Computed values

orthorhombic PdAu in Imm2, #44 by r2SCAN meta-GGA (remark: doubtful: the average over energy may be far from the value at the Fermi level itself, and can even change the other way) -> DOS within ~0.4 eV of EF 0.658 states/eV per atom